DFT results

AgLiNb2O6 (space group R3); DFT (PBE); density 5.494 g cm⁻³; nearest-neighbor distance averaged over all atoms 1.964 angstrom; unit-cell parameter a 5.425 angstrom; c 14.11 angstrom; mean distance d_avg of the 6 nearest atoms from the Ag site 2.537 angstrom
BiGaN2 (space group R-3m); DFT (PBE) (remark: doubtful: it includes the strain energy of another functional's geometry); ΔH_f 0.58 eV atom⁻¹
HfVSiGe (space group Cm); TPSS (remark: doubtful); volume per atom 15.6 Å³/atom
perovskite BaZrS3 (space group Pnma); DFT (PBEsol); distance from Ba to its farthest first-shell neighbor 3.398 angstrom
ZrSi3O8 (space group Immm); r2SCAN meta-GGA; density 4.615 g cm⁻³; nearest-neighbor distance averaged over all atoms 1.806 angstrom; unit-cell parameter a 5.721 angstrom; cell length b 6.013 angstrom; c 6.349 angstrom; mean distance d_avg of the 6 nearest atoms from the Si site 1.824 angstrom
SnGeO4 (space group Cmmm); HSE06@PBE; computed smallest valence-to-conduction band gap at the same k-point 2.762 eV
ScGaN2 (space group P3m1); optB88-vdW; ΔH_f -1.18 eV atom⁻¹
TiPt2NiSi4 (space group Pm), +2.25% uniaxial strain along [010]; BLYP; N(E) within ~0.2 eV of E_F 0.554 states/eV per atom